Simulation summary

PBE run on rhombohedral PbHgSe₂ (R-3m, rhombohedral) (remark: without LO-TO splitting) finished: highest Γ-point phonon frequency = 132 cm^-1